Calculated properties

Calculations on Ag2PtF6 (R-3) with r²SCAN yield a unit cell dimension a of 6.053 angstrom, a c-axis lattice parameter of 12.07 angstrom, a calculated density of 6.824 g cm⁻³, an avg. NN distance r_NN of 2.057 angstrom, a d_min(Ag–first shell) of 2.439 angstrom and a longest Ag–X distance (X = first-shell neighbor) of 2.629 angstrom.

With GGA-PBEsol, we obtain for rhombohedral bismuth indate (R3c) an elastic stiffness constant C33 of 123.2 GPa, an elastic stiffness constant C44 of 39.02 GPa, a ν_VRH of 0.343, an isotropic aggregate V_P of 4.240 km s⁻¹, a transverse elastic wave velocity in the polycrystal of 2.074 km s⁻¹ and an elastic Debye temperature θ_D of 285.4 K.

Calculations on hexagonal YAlGa (P-6m2) with GGA-PBEsol (remark: doubtful: it relaxed to a cell whose proportions differ from the given one's by over 8%) yield an elastic Debye temperature θ_D of 408.8 K.

With r2SCAN+D3(BJ), we obtain for trigonal Hf2Sn3S10 (P-3m1) (shear strain of +1.8% between the [11-20] and [0001] directions) a lowest zone-center optical phonon frequency (negative if imaginary) of 12.27 1/cm.

Calculations on monoclinic ordered Mg0.4Zn0.6Se0.6S0.4 (Cm) with MACE-MPA-0+D3(BJ) (machine-learned potential) yield an elastic Debye temperature θ_D of 281.8 K.

With optB86b-vdW, we obtain for tetragonal TaIrPtZn (I-4m2) a computed band-gap energy of 0.00 eV.

Calculations on monoclinic KAgZnS2 (P2/c) with AM05 yield a hole conductivity effective mass (directional harmonic mean) of 0.559 m_e.

With r²SCAN, we obtain for tetragonal NbNiGe (P4/nmm) a unit cell dimension a of 3.623 angstrom, a c-axis lattice parameter of 6.512 angstrom, a calculated density of 8.711 g cm⁻³, an avg. NN distance r_NN of 2.466 angstrom and a closest interatomic contact involving nickel of 2.366 angstrom.

Calculations on orthorhombic V6AlGe (Amm2) with r²SCAN yield an E_f of -0.26 eV per atom.

Calculations on WRu2Ni (P4/mmm) (on the lattice of NbRu2Ni) with GGA-PBEsol yield a mean density of states in a window of roughly ±0.2 eV centred on E_F of 0.639 states/eV per atom, an average band velocity magnitude at E_F of 4.295 10⁵ m/s and a maximum local spin moment of 0.000 μ_B.

Calculations on rhombohedral GeSi8C (R3m) (8 GPa) with rVV10 yield a mean density of states in a window of roughly ±0.2 eV centred on E_F of 0.076 states/eV per atom.

Calculations on rhombohedral In2Al5As6P (R3m) with PET-OMAD-S (machine-learned potential) (remark: without LO-TO splitting) yield a highest Γ-point phonon frequency of 427 1/cm.

With GGA-PBEsol, we obtain for rhombohedral HgPAs (R3m) an elastic stiffness constant C44 of 3.59 GPa and a ν_VRH of 0.289.

Calculations on CoNi2Ga (P4/mmm) (-1% uniaxial strain along [001]) with OFR2 yield an average volume per atom of 11.1 Å³/atom.

Calculations on tetragonal Cs2TeCl4Br2 (I4/mmm) with WC yield an average volume per atom of 32.7 Å³/atom.

Calculations on hexagonal SrNi2Cu3 (P6/mmm) with BLYP (remark: doubtful) yield a mean density of states in a window of roughly ±0.2 eV centred on E_F of 0.576 states/eV per atom.

Calculations on rhombohedral ordered In0.4Al0.6P0.4Sb0.6 (R3m) (0.5 GPa) with r²SCAN yield a volume change of -0.842 %.

With HSE03, we obtain for Rh (P63/mmc) (-1% biaxial strain in the (0001) plane) a mean density of states in a window of roughly ±0.2 eV centred on E_F of 1.169 states/eV per atom and an average band velocity magnitude at E_F of 4.538 10⁵ m/s.

Calculations on monoclinic Ca4YScS6 (C2/m) (same cell size and shape as Ca4YScSe6) with r²SCAN yield a computed band-gap energy of 0.00 eV.

With r²SCAN, we obtain for monoclinic RbSnH (P21/m) a mean bond length between the Rb site and its 3 nearest neighbours of 2.859 angstrom.

With GGA-PBEsol, we obtain for monoclinic BaAu2Bi2 (P21/m) a computed band-gap energy of 0.00 eV.

With HSE, we obtain for hexagonal SrAgSi (P63/mmc) (same cell size and shape as SrCuSi) a computed band-gap energy of 0.00 eV.

Calculations on tetragonal AGSe (I-42d) (same cell size and shape as AgGaS2) with DFT-LDA yield a computed direct gap E_g,dir of 0.574 eV. In the lab, unstrained AgGaSe2 (I-42d) shows a band gap of 1.83 eV.

Calculations on trigonal Y3ScC2Te2 (P3m1) with r²SCAN yield a calculated density of 5.733 g cm⁻³, an avg. NN distance r_NN of 2.657 angstrom, a unit cell dimension a of 3.793 angstrom, a c-axis lattice parameter of 13.74 angstrom and a mean bond length between the Te site and its 6 nearest neighbours of 3.074 angstrom.

With r2SCAN+SOC, we obtain for tetragonal NbRh2Zn (P4/mmm) (same cell size and shape as MoRh2Zn) a mean density of states in a window of roughly ±0.2 eV centred on E_F of 0.666 states/eV per atom and an average band velocity magnitude at E_F of 5.805 10⁵ m/s.

With mTASK, we obtain for monoclinic ordered In1.5Al0.5S3 (Cm) (4 GPa) a computed direct gap E_g,dir of 1.746 eV.

With PET-OMat-S (machine-learned potential), we obtain for tetragonal silicon ditelluride (I-42d) (+1.6% [001] uniaxial strain, lateral dimensions fixed) a strain energy per atom of 0.533 meV per atom and a uniaxial stress (tension positive) of 0.291 GPa.

Calculations on monoclinic ZrNb5 (C2/m) with GGA-PBEsol (remark: without LO-TO splitting) yield a highest Γ-point phonon frequency of 207 1/cm.

Calculations on tetragonal CaRhNiGe2 (I-4m2) with SevenNet-l3i5 (machine-learned potential) yield a compression modulus of 86 GPa.

With r²SCAN, we obtain for LaGd2In (P4/mmm) (remark: not the ground state) an E_f of -0.27 eV per atom.

Calculations on MoVS2Se2 (P3m1) (at 4 GPa) with BEEF-vdW yield a mean density of states in a window of roughly ±0.2 eV centred on E_F of 0.258 states/eV per atom, a DOS spin polarization near E_F of -52.91 % and a maximum local spin moment of 0.815 μ_B.

Calculations on hexagonal Ti4In3 (P6/mmm) with DFT-LDA yield a mean density of states in a window of roughly ±0.2 eV centred on E_F of 0.531 states/eV per atom.